1. triclinic C6H4F4Br2P2 [P-1]: TASK computed direct band gap 3.734 eV
2. GeSc2Se4, isolated sheet: rev-vdW-DF2 (remark: doubtful) CBM depth below vacuum 5.19 eV